First-principles data

InLaPtRh [P-6m2] / r2SCAN / 400–700 nm absorption cross section per volume of a sphere in water in the small-particle limit 19 μm²/μm³ / 700–1350 nm absorption cross section per volume of a sphere in water in the small-particle limit 6.2 μm²/μm³
Ag2BiRb4Sb [Amm2] / r²SCAN+rVV10 / mean atoms-in-molecules (AIM) charge on Rb 0.72 e / mean atoms-in-molecules (AIM) charge on Ag -0.35 e / mean atoms-in-molecules (AIM) charge on Bi -1.08 e / mean atoms-in-molecules (AIM) charge on Sb -1.10 e
CrO6V2 [Pc] / r²SCAN+U / chromium electric field gradient (V_zz) -1.27 ×10²¹ V/m² / Cr-site field-gradient asymmetry parameter 0.54 / size of the Cr NMR quadrupolar coupling C_Q 4.61 MHz / highest zero-field quadrupole resonance frequency of the Cr nuclei 2.42 MHz
B2BaO6Si [R-3] / r2SCAN / electron effective mass in the ab plane 1.3 m_0 / electron effective mass along c 0.95 m_0
CaF6K2Sr [P2_1/c] / r²SCAN with spin–orbit coupling / SOC-induced valence-band spin splitting 0.00 meV / α (VB spin splitting) 0.00 eV Å / spin-orbit-induced spin splitting in the conduction band 0.00 meV / conduction-band spin-splitting coefficient α 0.00 eV Å
Ba2FeO6Zn [Fm-3m] / r²SCAN+U / average Bader volume per Ba atom 20.3 Å3 / average Bader volume per Zn atom 8.4 Å3 / average Bader volume per Fe atom 6.4 Å3 / average Bader volume per O atom 11.8 Å3
CaCo3Si7 [R-3c] / r2SCAN / nearest-neighbour Co–Si distance 2.31 Å / nearest-neighbour Ca–Co distance 2.94 Å
O4ScVZn [C2/m] / r²SCAN+U / magnetic moment 0.0 Bohr magnetons per atom
alpha-cristobalite GeO2 [P4_12_12] / r2SCAN / average Bader volume per Ge atom 7.8 Å3 / average Bader volume per O atom 18.1 Å3
Sr2MnAlS5 [P1] / r2SCAN / C24 0.0 GPa / C25 4.2 GPa / C26 0.0 GPa / C34 0.0 GPa / C35 -1.5 GPa / C36 0.0 GPa
InO12Ru2Sr6 [C2/m] / r2SCAN / local magnetic moment on Ru 1.33 μ_B
Ca2GaPd2 [C2/c] / r2SCAN / average Bader volume per Ca atom 14.5 Å3 / average Bader volume per Pd atom 27.1 Å3 / average Bader volume per Ga atom 23.4 Å3